Relaxed structures from a DFT study of interstitial H in amorphous In-W oxide (In:W = 14:1)

They can include metastable forms and reference structures, such as a clean host or a free molecule. Learned potentials proposed many of the starting structures, and made any amorphous part.

A periodic cell (HIn56O96W4, charge +1), relaxed in r2SCAN:
157
Lattice="12.7954 0 0 0 12.7954 0 0 0 12.7954" pbc="T T T"
O 8.247 0.299 0.12
O 1.52 1.635 0.16
O 4.924 12.698 0.33
O 6.584 2.766 0.476
O 0.248 8.258 0.484
O 0.425 4.862 0.677
In 1.569 9.892 0.708
O 4.067 9.983 0.759
O 5.541 6.895 1.127
O 11.084 0.179 1.225
In 6.577 0.831 1.247
O 3.929 2.626 1.213
In 5.21 4.483 1.156
In 11.121 8.264 1.225
In 0.416 0.31 1.295
O 7.561 5.119 1.339
In 1.426 6.63 1.264
O 9.072 8.91 1.336
In 1.847 3.331 1.438
O 10.203 6.245 1.358
O 3.042 5.184 1.526
In 11.414 4.026 1.691
O 9.56 2.867 1.751
In 7.609 7.217 1.834
In 7.762 10.574 1.836
O 1.925 11.563 1.857
O 2.448 8.306 2
In 4.197 11.627 2.078
O 0.016 2.521 2.226
In 4.617 8.456 2.179
O 11.368 10.258 2.479
O 6.298 11.927 2.5
In 7.883 3.566 2.681
O 6.694 8.995 2.848
O 11.722 7.865 3.238
In 10.698 12.528 3.236
O 3.413 0.367 3.257
In 4.364 2.183 3.299
O 5.288 4.208 3.297
O 8.797 11.767 3.304
O 0.061 0.072 3.404
O 6.708 1.809 3.366
In 10.215 6.428 3.528
O 2.482 3.237 3.61
O 11.459 4.807 3.582
In 3.227 5.245 3.621
O 3.844 9.983 3.649
O 1.383 6.437 3.771
O 8.237 6.854 3.846
O 4.1 7.154 3.932
In 2.25 8.383 4.121
O 0.827 9.962 4.135
In 1.834 12.022 4.08
W 11.764 9.672 4.158
In 12.655 2.022 4.261
In 7.351 12.608 4.549
O 10.663 1.397 4.58
O 8.383 3.892 4.699
In 7.906 8.704 4.925
O 10.019 8.919 4.906
O 11.3 11.179 4.955
O 5.369 12.273 4.981
In 12.74 5.672 5.073
In 5.277 10.187 5.124
In 6.574 3.001 5.37
O 1.544 1.099 5.549
O 4.562 2.276 5.546
O 0.296 3.612 5.483
In 5.151 6.45 5.613
O 6.011 8.302 5.633
O 10.705 6.346 5.671
In 2.435 3.056 5.761
O 3.311 5.017 5.761
O 7.35 10.659 5.803
O 12.244 8.472 5.852
O 2.707 11.584 5.978
O 7.839 1.357 6.176
In 8.85 5.304 6.218
O 6.42 4.906 6.3
O 2.309 8.82 6.285
In 4.308 0.358 6.441
In 9.971 1.941 6.432
O 8.731 7.601 6.697
W 10.657 8.142 6.69
O 10.294 3.925 7.076
O 0.533 5.748 7.127
O 4.554 10.438 7.188
W 2.704 10.202 7.332
O 11.964 1.504 7.409
In 1.107 0.534 7.523
O 10.402 9.724 7.497
In 12.424 3.827 7.562
O 4.516 6.589 7.576
In 2.551 5.579 7.705
O 1.695 3.252 7.758
O 5.871 0.016 7.89
In 6.699 10.818 7.957
O 3.246 0.843 8.17
O 1.383 11.251 8.208
O 8.25 5.367 8.261
O 10.928 7.198 8.275
In 5.854 4.874 8.382
In 7.548 1.142 8.502
O 9.476 1.861 8.617
O 6.572 8.896 8.598
In 7.971 7.391 8.748
O 3.044 9.368 8.927
O 6.658 3.076 8.986
O 3.852 4.33 9.027
O 8.3 11.762 9.002
In 4.719 8.012 9.065
In 9.475 3.977 9.311
In 10.104 10.675 9.313
In 11.5 1.295 9.491
In 2.556 2.522 9.504
O 2.597 6.752 9.473
O 0.91 0.991 9.635
O 11.66 3.547 9.578
In 4.731 0.199 9.73
O 6.249 6.469 9.753
O 9.328 8.576 9.857
O 12.302 8.783 9.857
O 11.704 11.897 9.856
W 11.092 7.428 10.247
O 5.665 11.14 10.206
O 10.02 5.872 10.45
O 6.732 0.901 10.503
In 1.405 8.058 10.53
In 1.1 11.718 10.464
O 12.602 6.409 10.71
O 4.234 2.054 10.768
In 3.236 5.25 10.872
O 1.733 3.85 10.964
O 3.135 12.241 10.997
In 6.316 2.93 11.121
O 8.42 3.629 11.247
O 4.602 8.289 11.163
In 7.497 11.891 11.252
O 10.671 1.187 11.359
In 12.56 4.371 11.373
O 2.023 9.832 11.401
O 9.516 10.889 11.378
In 4.247 10.371 11.538
O 5.105 4.831 11.827
In 5.924 6.835 11.82
O 10.658 8.081 11.911
In 8.693 9.011 11.964
O 2.502 6.893 12.124
H 3.28 7.502 12.107
In 11.012 12.093 12.128
O 7.914 7.086 12.295
O 0.233 11.622 12.432
In 3.433 1.132 12.489
O 10.828 3.942 12.452
In 9.136 5.313 12.491
In 9.37 2.121 12.615
O 7.122 10.272 12.598

A periodic cell (HIn56O96W4, charge +1), relaxed in HSE06:
157
Lattice="12.7954 0 0 0 12.7954 0 0 0 12.7954" pbc="T T T"
O 8.222 0.366 0.086
O 1.517 1.625 0.199
O 4.901 12.741 0.37
O 6.51 2.794 0.464
O 0.257 8.265 0.521
O 0.432 4.863 0.675
In 1.598 9.879 0.717
O 4.063 9.986 0.756
In 5.156 4.486 1.147
O 5.535 6.889 1.112
O 11.096 0.142 1.22
In 6.572 0.855 1.239
O 3.884 2.647 1.22
In 1.441 6.628 1.242
In 11.123 8.262 1.231
In 0.419 0.273 1.286
O 7.582 5.136 1.337
O 9.08 8.911 1.327
O 10.228 6.251 1.353
In 1.822 3.33 1.466
O 3.014 5.189 1.562
O 9.547 2.902 1.728
In 11.414 4.044 1.693
In 7.6 7.227 1.82
In 7.756 10.569 1.843
O 1.927 11.545 1.865
O 2.461 8.284 2.01
In 4.207 11.625 2.08
O 12.793 2.546 2.249
In 4.619 8.446 2.176
O 11.368 10.258 2.508
O 6.309 11.943 2.481
In 7.879 3.589 2.672
O 6.685 8.99 2.806
O 11.708 7.884 3.249
In 10.705 12.507 3.23
O 3.431 0.358 3.259
O 6.713 1.838 3.342
In 4.345 2.191 3.293
O 5.26 4.208 3.279
O 8.795 11.782 3.29
O 0.062 0.068 3.383
In 10.223 6.447 3.528
O 2.481 3.244 3.627
O 11.452 4.831 3.576
In 3.21 5.25 3.649
O 3.878 9.963 3.64
O 1.385 6.45 3.846
O 8.265 6.905 3.808
O 4.099 7.141 3.954
In 2.259 8.388 4.127
O 0.827 9.954 4.146
In 1.836 12.052 4.088
W 11.774 9.672 4.173
In 12.635 2.001 4.258
In 7.358 12.626 4.523
O 10.662 1.363 4.592
O 8.327 3.964 4.688
In 7.926 8.697 4.939
O 10.03 8.924 4.936
O 11.309 11.168 4.963
O 5.406 12.274 4.991
In 12.735 5.636 5.088
In 5.291 10.193 5.12
In 6.56 3.018 5.356
O 1.521 1.073 5.523
O 4.563 2.261 5.537
O 0.281 3.585 5.478
In 5.166 6.461 5.619
O 6.028 8.301 5.596
O 10.728 6.347 5.681
In 2.422 3.042 5.76
O 3.292 4.995 5.787
O 7.364 10.648 5.788
O 12.24 8.481 5.879
O 2.756 11.585 5.952
O 7.837 1.38 6.154
In 8.919 5.274 6.238
O 6.359 4.888 6.331
O 2.311 8.855 6.299
In 9.972 1.892 6.449
In 4.347 0.351 6.451
O 8.749 7.583 6.698
W 10.662 8.148 6.704
O 10.323 3.874 7.046
O 0.561 5.655 7.147
O 4.583 10.455 7.165
W 2.725 10.237 7.324
O 11.919 1.444 7.432
In 1.126 0.606 7.53
O 10.396 9.71 7.521
In 12.427 3.763 7.562
O 4.504 6.646 7.567
O 1.617 2.971 7.723
In 2.564 5.688 7.676
O 5.899 0.009 7.903
In 6.731 10.821 7.925
O 3.288 0.802 8.186
O 1.414 11.275 8.183
O 8.295 5.349 8.252
O 10.928 7.202 8.281
In 5.803 4.868 8.383
In 7.524 1.171 8.516
O 9.444 1.875 8.629
O 6.61 8.904 8.583
In 7.984 7.373 8.737
O 3.105 9.414 8.905
O 6.605 3.093 9.02
O 3.767 4.348 8.96
O 8.299 11.754 9.008
In 4.758 8.057 9.056
In 9.489 3.973 9.332
In 10.092 10.681 9.319
In 11.5 1.273 9.501
In 2.554 2.509 9.505
O 2.582 6.784 9.472
O 11.652 3.531 9.575
In 4.727 0.181 9.742
O 0.909 0.967 9.654
O 6.251 6.463 9.721
O 9.328 8.556 9.867
O 12.304 8.756 9.854
O 11.695 11.883 9.86
O 5.659 11.144 10.246
W 11.083 7.432 10.254
O 6.714 0.901 10.498
O 10.035 5.876 10.461
In 1.385 8.053 10.545
In 1.111 11.73 10.465
O 12.588 6.412 10.728
O 4.211 2.05 10.766
In 3.207 5.257 10.833
O 1.711 3.862 10.921
O 3.135 12.233 11.017
In 6.315 2.922 11.134
O 4.62 8.281 11.149
O 8.429 3.631 11.259
In 7.497 11.9 11.25
O 10.692 1.183 11.367
In 12.552 4.38 11.367
O 2.019 9.816 11.403
O 9.52 10.894 11.377
In 4.227 10.356 11.533
O 5.058 4.853 11.808
In 5.925 6.82 11.805
O 10.67 8.1 11.907
In 8.701 9.018 11.973
O 2.509 6.891 12.111
H 3.286 7.492 12.08
In 11.026 12.085 12.115
O 7.907 7.093 12.283
O 0.239 11.62 12.416
In 3.42 1.149 12.495
O 10.838 3.955 12.455
In 9.139 5.319 12.509
In 9.398 2.134 12.605
O 7.163 10.3 12.607

A periodic cell (In56O96W4), relaxed in r2SCAN:
156
Lattice="12.7954 0 0 0 12.7954 0 0 0 12.7954" pbc="T T T"
O 8.24 0.323 0.135
O 1.512 1.658 0.176
O 4.918 12.726 0.342
O 0.27 8.296 0.407
O 6.58 2.801 0.516
O 0.412 4.845 0.695
In 1.618 9.903 0.716
O 4.031 10 0.757
In 1.494 6.632 1.106
O 5.516 6.876 1.148
O 11.076 0.197 1.215
O 3.917 2.648 1.225
In 5.174 4.519 1.168
In 11.151 8.278 1.205
In 0.411 0.313 1.292
In 6.57 0.852 1.257
O 7.59 5.154 1.341
O 10.241 6.253 1.347
O 9.088 8.92 1.333
In 1.834 3.339 1.472
O 3.032 5.183 1.587
In 11.397 4.05 1.703
O 9.557 2.87 1.768
In 7.591 7.242 1.828
In 7.762 10.584 1.827
O 1.922 11.578 1.873
O 2.406 8.289 2.038
In 4.198 11.641 2.082
O 12.794 2.536 2.244
In 4.578 8.454 2.161
O 11.403 10.278 2.469
O 6.298 11.935 2.495
In 7.863 3.583 2.663
O 6.673 9.005 2.81
O 3.41 0.393 3.243
O 11.733 7.893 3.222
In 10.693 12.544 3.224
In 4.364 2.205 3.31
O 5.301 4.218 3.314
O 8.799 11.774 3.293
O 0.045 0.079 3.393
O 6.714 1.817 3.372
In 10.223 6.462 3.518
O 2.479 3.25 3.637
O 11.447 4.826 3.599
O 3.844 9.987 3.645
In 3.178 5.274 3.673
O 8.246 6.892 3.841
O 4.103 7.161 3.94
O 1.393 6.47 3.952
In 1.83 12.063 4.091
In 2.245 8.401 4.166
W 11.777 9.69 4.153
O 0.836 9.992 4.17
In 12.641 2.025 4.27
In 7.368 12.633 4.544
O 10.648 1.404 4.579
O 8.376 3.92 4.686
In 7.926 8.738 4.929
O 10.033 8.931 4.9
O 11.285 11.192 4.942
O 5.384 12.316 4.956
In 12.709 5.665 5.129
In 5.29 10.224 5.104
In 6.572 3.02 5.36
O 1.523 1.088 5.516
O 0.286 3.611 5.5
O 4.561 2.284 5.558
In 5.206 6.468 5.577
O 6.029 8.334 5.597
O 10.708 6.365 5.677
In 2.433 3.059 5.781
O 3.322 5.005 5.805
O 7.368 10.693 5.787
O 12.248 8.482 5.851
O 2.747 11.61 5.959
O 7.842 1.385 6.174
In 8.868 5.308 6.214
O 6.422 4.916 6.301
In 9.961 1.949 6.436
O 2.336 8.837 6.358
In 4.341 0.358 6.456
O 8.748 7.622 6.704
W 10.66 8.167 6.698
O 10.316 3.933 7.063
O 4.604 10.517 7.14
O 0.554 5.685 7.194
W 2.729 10.269 7.345
O 11.91 1.468 7.415
In 1.117 0.624 7.536
O 4.562 6.647 7.538
O 10.416 9.754 7.496
In 12.428 3.783 7.59
O 1.608 2.962 7.733
In 2.577 5.752 7.679
O 5.903 0.057 7.897
In 6.702 10.847 7.963
O 3.28 0.818 8.196
O 8.259 5.367 8.244
O 1.376 11.291 8.178
O 10.956 7.226 8.277
In 5.81 4.899 8.373
In 7.541 1.193 8.525
O 6.616 8.906 8.545
O 9.458 1.907 8.631
In 7.979 7.381 8.772
O 6.587 3.102 8.993
O 3.754 4.386 8.974
In 4.745 8.067 9.043
O 3.182 9.558 8.951
O 8.307 11.797 9.007
In 9.486 4.009 9.329
In 10.081 10.682 9.321
O 2.655 6.912 9.426
In 11.484 1.277 9.498
In 2.563 2.533 9.517
O 11.651 3.531 9.595
In 4.748 0.232 9.744
O 0.894 0.978 9.669
O 6.243 6.464 9.75
O 9.336 8.596 9.853
O 12.351 8.758 9.917
O 11.691 11.883 9.87
W 11.117 7.436 10.249
O 5.693 11.189 10.206
O 9.968 5.9 10.442
O 6.743 0.949 10.529
In 1.11 11.725 10.462
O 12.559 6.353 10.703
In 1.447 8.018 10.724
O 4.235 2.089 10.779
O 1.724 3.85 10.934
In 3.196 5.318 10.857
O 3.147 12.28 11.009
In 6.304 2.982 11.144
O 4.76 8.42 11.086
O 8.408 3.645 11.255
In 7.501 11.92 11.261
O 10.64 1.182 11.355
In 12.566 4.336 11.399
O 2.035 9.89 11.395
O 9.506 10.896 11.391
In 4.242 10.392 11.516
O 5.09 4.833 11.823
In 5.842 6.867 11.829
O 10.643 8.072 11.913
In 8.677 9.013 11.961
O 2.454 6.793 12.082
In 11.015 12.093 12.126
O 7.862 7.109 12.299
O 0.236 11.647 12.435
In 3.425 1.158 12.494
O 10.81 3.947 12.456
In 9.128 5.353 12.479
In 9.368 2.141 12.623
O 7.125 10.297 12.604

A periodic cell (HIn56O96W4, charge +1), relaxed in r2SCAN:
157
Lattice="12.7954 0 0 0 12.7954 0 0 0 12.7954" pbc="T T T"
O 8.217 0.288 0.127
O 1.497 1.657 0.159
O 0.281 8.26 0.341
O 4.874 12.668 0.312
O 6.559 2.762 0.497
O 0.434 4.869 0.658
In 1.581 9.902 0.709
O 4.019 9.979 0.773
In 1.538 6.632 1.062
O 5.53 6.886 1.118
O 11.056 0.204 1.191
In 6.537 0.817 1.234
O 3.908 2.619 1.225
In 5.177 4.47 1.171
In 11.158 8.234 1.178
In 0.397 0.314 1.278
O 7.563 5.126 1.329
O 10.242 6.215 1.342
O 9.081 8.889 1.326
In 1.827 3.335 1.457
O 3.046 5.174 1.561
In 11.408 4.064 1.69
O 9.556 2.88 1.756
In 7.598 7.219 1.828
In 7.748 10.565 1.811
O 1.904 11.571 1.869
O 2.391 8.284 2.029
In 4.168 11.625 2.106
O 12.788 2.544 2.227
In 4.58 8.435 2.17
O 11.416 10.248 2.421
O 6.273 11.91 2.474
In 7.864 3.561 2.67
O 6.68 8.989 2.827
O 11.726 7.871 3.198
In 10.669 12.555 3.206
O 3.386 0.381 3.254
In 4.348 2.188 3.313
O 5.289 4.2 3.314
O 8.781 11.766 3.269
O 0.019 0.088 3.374
O 6.701 1.797 3.359
In 10.218 6.442 3.521
O 2.465 3.246 3.625
O 11.454 4.815 3.596
O 3.835 9.961 3.643
In 3.165 5.263 3.661
O 8.236 6.855 3.835
O 4.103 7.146 3.923
O 1.394 6.465 3.962
W 11.763 9.677 4.114
In 1.791 12.069 4.093
In 2.232 8.395 4.16
O 0.818 9.988 4.158
In 12.618 2.037 4.254
In 7.355 12.623 4.527
O 10.628 1.41 4.564
O 8.371 3.898 4.692
In 7.907 8.716 4.898
O 10.019 8.908 4.874
O 11.249 11.177 4.891
O 5.375 12.292 4.942
In 12.705 5.662 5.131
In 5.281 10.201 5.098
In 6.558 3.005 5.352
O 1.5 1.082 5.506
O 0.272 3.606 5.501
O 4.548 2.271 5.552
In 5.192 6.449 5.568
O 6.022 8.314 5.621
O 10.688 6.349 5.676
In 2.419 3.05 5.773
O 3.316 4.994 5.797
O 12.232 8.471 5.83
O 7.36 10.671 5.782
O 2.732 11.596 5.95
O 7.825 1.367 6.165
In 8.831 5.306 6.221
O 6.419 4.905 6.297
In 4.329 0.342 6.439
In 9.941 1.951 6.423
O 2.319 8.832 6.358
O 8.716 7.615 6.688
W 10.645 8.158 6.669
O 10.275 3.936 7.083
O 4.594 10.502 7.128
O 0.54 5.683 7.2
W 2.718 10.265 7.338
O 11.896 1.473 7.402
In 1.102 0.625 7.527
O 4.55 6.627 7.531
O 10.392 9.738 7.479
In 12.41 3.776 7.584
O 1.601 2.968 7.728
In 2.564 5.733 7.674
O 5.89 0.029 7.887
In 6.696 10.825 7.923
O 3.268 0.811 8.179
O 1.37 11.282 8.179
O 8.212 5.382 8.272
O 10.924 7.21 8.256
In 5.803 4.886 8.368
In 7.53 1.169 8.504
O 9.444 1.883 8.617
O 6.551 8.925 8.648
In 7.935 7.404 8.733
O 3.185 9.552 8.95
O 6.595 3.095 8.989
O 3.749 4.381 8.973
In 4.68 8.049 9.036
O 8.286 11.756 9.004
In 9.461 3.982 9.313
In 10.082 10.665 9.307
O 2.648 6.921 9.435
In 11.469 1.267 9.485
In 2.547 2.523 9.511
O 11.639 3.515 9.585
In 4.733 0.225 9.718
O 0.879 0.976 9.657
O 6.164 6.5 9.754
O 9.316 8.563 9.84
O 12.301 8.761 9.886
O 11.689 11.868 9.858
W 11.077 7.415 10.217
O 5.652 11.17 10.234
O 10.011 5.851 10.438
In 1.092 11.715 10.444
O 6.73 0.917 10.506
O 12.58 6.375 10.688
In 1.354 8.019 10.708
O 4.228 2.081 10.765
In 3.197 5.303 10.847
O 1.721 3.864 10.931
O 3.109 12.305 10.988
In 6.31 2.939 11.134
O 4.623 8.339 11.239
In 7.502 11.894 11.238
O 10.602 1.143 11.328
O 8.409 3.621 11.255
In 12.551 4.345 11.368
O 2.056 9.868 11.392
O 9.504 10.871 11.377
H 3.79 7.92 11.641
In 4.236 10.524 11.598
O 5.082 4.793 11.821
In 5.937 6.747 11.834
O 10.633 8.05 11.894
In 8.683 8.998 11.959
O 2.614 6.914 12.062
In 11.011 12.069 12.112
O 7.913 7.068 12.274
O 10.829 3.911 12.45
O 0.231 11.623 12.428
In 3.411 1.159 12.482
In 9.143 5.296 12.488
In 9.38 2.095 12.639
O 7.107 10.26 12.582

A periodic cell (HIn56O96W4, charge +1), relaxed in HSE06:
157
Lattice="12.7954 0 0 0 12.7954 0 0 0 12.7954" pbc="T T T"
O 8.202 0.361 0.081
O 1.496 1.635 0.202
O 4.857 12.711 0.347
O 0.275 8.267 0.409
O 6.499 2.784 0.48
O 0.439 4.861 0.652
In 1.602 9.878 0.712
O 4.028 9.983 0.764
In 1.542 6.627 1.03
O 5.532 6.883 1.104
O 11.078 0.148 1.209
In 6.541 0.838 1.221
O 3.868 2.633 1.229
In 5.132 4.466 1.163
In 11.152 8.234 1.2
In 0.403 0.271 1.277
O 7.588 5.142 1.327
O 10.257 6.226 1.346
O 9.084 8.891 1.324
In 1.802 3.33 1.476
O 3.017 5.176 1.58
O 9.547 2.905 1.727
In 11.409 4.077 1.691
In 7.592 7.228 1.82
In 7.745 10.559 1.828
O 1.905 11.543 1.869
O 2.418 8.257 2.021
In 4.181 11.623 2.099
In 4.587 8.426 2.165
O 12.771 2.565 2.25
O 11.4 10.246 2.466
O 6.285 11.93 2.456
In 7.868 3.58 2.657
O 6.666 8.987 2.794
O 11.703 7.885 3.226
In 10.683 12.53 3.219
O 3.403 0.364 3.259
O 6.711 1.82 3.336
In 4.326 2.191 3.305
O 5.264 4.191 3.291
O 8.779 11.785 3.265
O 0.036 0.087 3.371
In 10.219 6.449 3.526
O 2.46 3.249 3.633
O 11.451 4.839 3.591
O 3.858 9.949 3.634
In 3.147 5.267 3.672
O 8.257 6.904 3.806
O 4.102 7.13 3.933
O 1.397 6.473 4.019
In 2.24 8.392 4.145
W 11.765 9.673 4.141
In 1.8 12.071 4.093
O 0.817 9.968 4.162
In 12.61 2.023 4.255
In 7.352 12.642 4.503
O 10.639 1.378 4.588
O 8.328 3.959 4.674
In 7.92 8.705 4.926
O 10.023 8.92 4.915
O 11.272 11.17 4.915
O 5.401 12.281 4.957
In 12.698 5.644 5.141
In 5.292 10.196 5.09
In 6.55 3.021 5.331
O 1.488 1.078 5.512
O 4.554 2.256 5.535
O 0.258 3.591 5.498
In 5.189 6.448 5.575
O 6.024 8.304 5.587
O 10.692 6.353 5.689
In 2.408 3.04 5.767
O 3.305 4.972 5.803
O 7.361 10.655 5.774
O 12.224 8.48 5.864
O 2.743 11.607 5.946
O 7.824 1.388 6.148
In 8.871 5.283 6.239
O 6.386 4.892 6.314
O 2.325 8.866 6.344
In 4.352 0.342 6.44
In 9.949 1.915 6.443
O 8.726 7.608 6.7
W 10.646 8.162 6.69
O 10.287 3.897 7.067
O 4.6 10.507 7.112
O 0.547 5.641 7.2
W 2.734 10.276 7.327
O 11.892 1.453 7.425
In 1.11 0.622 7.527
O 4.538 6.628 7.526
O 10.387 9.726 7.507
In 12.413 3.751 7.582
O 1.598 2.936 7.72
In 2.562 5.726 7.664
O 5.899 0.018 7.897
In 6.715 10.821 7.897
O 3.287 0.806 8.174
O 1.397 11.285 8.177
O 8.247 5.378 8.268
O 10.917 7.218 8.272
In 5.785 4.881 8.368
In 7.509 1.189 8.507
O 9.424 1.882 8.625
O 6.558 8.922 8.623
In 7.945 7.401 8.734
O 3.202 9.537 8.92
O 6.581 3.11 9.013
O 3.738 4.381 8.963
In 4.698 8.046 9.02
O 8.274 11.741 9.009
In 9.47 3.984 9.325
In 10.073 10.68 9.312
O 2.649 6.908 9.417
In 11.478 1.267 9.495
In 2.548 2.519 9.5
O 0.886 0.968 9.647
O 11.631 3.516 9.579
In 4.725 0.212 9.725
O 6.177 6.497 9.736
O 9.315 8.557 9.856
O 12.312 8.739 9.883
O 11.68 11.876 9.85
W 11.075 7.423 10.232
O 5.637 11.175 10.274
O 10.024 5.864 10.449
In 1.092 11.728 10.448
O 6.711 0.916 10.492
O 12.57 6.383 10.7
In 1.366 8.015 10.658
O 4.207 2.067 10.762
In 3.179 5.296 10.829
O 1.703 3.866 10.899
O 3.102 12.296 10.999
In 6.306 2.933 11.137
O 4.619 8.312 11.222
In 7.497 11.904 11.236
O 8.415 3.632 11.26
O 10.657 1.167 11.353
In 12.545 4.359 11.361
O 2.047 9.849 11.391
O 9.512 10.888 11.373
H 3.788 7.896 11.611
In 4.202 10.503 11.584
O 5.056 4.811 11.812
In 5.946 6.735 11.824
O 10.649 8.074 11.896
O 2.584 6.905 12.027
In 8.7 9.013 11.972
In 11.016 12.078 12.108
O 7.91 7.084 12.267
O 0.229 11.624 12.407
In 3.399 1.17 12.486
O 10.835 3.94 12.452
In 9.149 5.314 12.501
In 9.393 2.127 12.611
O 7.156 10.293 12.595

A periodic cell (HIn56O96W4, charge +1), relaxed in r2SCAN:
157
Lattice="12.7954 0 0 0 12.7954 0 0 0 12.7954" pbc="T T T"
O 8.291 0.191 0.232
O 1.562 1.557 0.2
O 5.083 12.654 0.25
O 0.271 8.249 0.326
O 6.692 2.685 0.36
O 3.953 9.9 0.65
O 0.382 4.708 0.749
O 9.773 10.103 0.696
In 1.603 9.867 0.755
In 5.245 4.4 1.104
O 4.013 2.534 1.215
O 5.572 6.907 1.167
In 11.175 8.607 1.16
In 0.368 0.238 1.281
In 6.625 0.845 1.34
O 7.585 5.054 1.307
In 1.395 6.502 1.262
O 11.07 0.299 1.398
In 1.89 3.236 1.474
O 3.064 5.083 1.54
O 9.756 6.949 1.483
O 9.485 2.769 1.773
In 11.383 3.752 1.766
In 7.997 10.69 1.795
O 1.973 11.579 1.779
In 7.621 7.068 1.946
In 4.325 11.537 1.966
O 2.299 8.242 2.056
In 4.42 8.335 2.062
O 0.085 2.429 2.321
O 6.38 11.863 2.501
O 11.595 10.419 2.579
In 7.891 3.589 2.775
O 7.391 8.951 2.817
O 11.946 7.985 3.073
O 3.546 0.269 3.192
O 5.345 4.174 3.235
In 4.435 2.118 3.327
O 6.715 1.783 3.357
O 11.381 4.904 3.442
O 8.88 11.845 3.368
In 10.782 12.537 3.368
In 10.345 6.684 3.499
O 4.05 9.92 3.458
O 0.188 12.79 3.459
In 3.292 5.149 3.628
O 2.553 3.139 3.656
O 1.377 6.256 3.736
O 4.035 7.121 3.926
In 1.984 11.943 4.032
O 8.318 6.598 4.095
In 2.14 8.194 4.175
W 11.907 9.705 4.221
O 0.994 9.956 4.193
In 0.013 1.872 4.359
In 7.393 12.615 4.556
O 10.779 1.402 4.675
O 8.371 3.753 4.787
O 10.164 8.856 4.788
In 8.012 8.664 4.894
In 12.72 5.512 5.029
O 5.439 12.287 5.047
In 5.297 10.193 5.075
O 11.435 11.168 5.082
In 6.567 2.98 5.526
O 0.349 3.518 5.502
O 6.059 8.275 5.498
O 4.574 2.254 5.568
O 10.81 6.349 5.618
O 7.402 10.614 5.646
O 1.704 0.998 5.671
In 5.074 6.505 5.673
In 2.492 3.03 5.831
O 3.305 5.026 5.792
O 12.381 8.43 5.793
O 2.977 11.392 5.862
In 8.889 5.375 6.029
O 7.848 1.35 6.205
O 6.258 4.905 6.302
O 2.349 8.684 6.297
In 4.267 0.338 6.455
In 9.98 1.983 6.468
O 8.889 7.672 6.698
W 10.797 8.107 6.69
O 10.354 3.98 7.04
O 0.515 5.695 7.08
O 4.691 10.212 7.194
W 2.77 10.105 7.287
O 10.591 9.708 7.434
O 11.994 1.561 7.49
In 1.058 0.488 7.634
In 12.441 3.797 7.618
In 2.505 5.578 7.725
O 4.424 6.733 7.653
In 6.848 10.877 7.718
O 1.759 3.323 7.817
O 5.827 12.778 7.896
O 1.451 11.179 8.01
O 8.215 5.346 8.054
O 3.215 0.844 8.202
O 11.056 7.168 8.251
In 5.858 4.953 8.406
O 8.493 11.938 8.368
In 7.562 1.111 8.479
O 6.945 9.011 8.546
O 9.464 1.95 8.64
In 8.18 7.325 8.771
O 6.55 3.058 8.909
In 5.082 8.273 8.906
O 3.144 9.323 8.907
O 3.823 4.52 9.148
H 2.586 7.711 9.096
In 10.083 10.841 9.134
In 9.46 4.052 9.223
O 2.14 6.902 9.43
In 11.421 1.3 9.596
In 2.535 2.538 9.579
O 11.766 11.953 9.593
In 4.686 0.16 9.708
O 0.895 1.023 9.72
O 11.626 3.547 9.659
O 6.394 6.551 9.712
O 9.461 8.676 9.793
O 12.283 8.794 9.95
W 11.087 7.46 10.239
O 5.584 11.105 10.24
O 9.759 5.991 10.284
O 6.753 0.865 10.476
In 0.911 11.777 10.615
O 4.231 2.025 10.776
O 12.424 6.294 10.761
O 4.623 8.275 10.946
In 6.285 2.927 11.036
O 1.714 3.875 10.993
In 3.196 5.344 10.984
O 9.214 11.134 11.038
O 3.052 12.234 11.013
In 1.175 7.974 11.055
O 8.376 3.706 11.165
O 1.887 9.898 11.4
In 4.042 10.257 11.384
O 10.592 1.151 11.495
In 12.526 4.299 11.468
In 7.19 11.882 11.481
O 5.158 4.87 11.823
In 5.893 6.927 11.805
In 8.729 9.16 11.827
O 10.587 7.959 11.929
O 2.399 6.758 12.201
O 7.872 7.251 12.32
In 9.071 5.489 12.382
In 3.477 1.043 12.505
O 12.702 11.601 12.471
In 10.548 12.027 12.483
In 9.18 2.219 12.564
O 10.702 4.152 12.569
O 7.084 10.16 12.697
